Simulation summary

1. rhombohedral NbW3S4Te4 [R3m, No. 160]: PBE+D3(BJ) (remark: doubtful: the cell and its end members may not have kept one structure) energy of mixing from WSTe and NbSTe in the R3m structure -5.177 meV/atom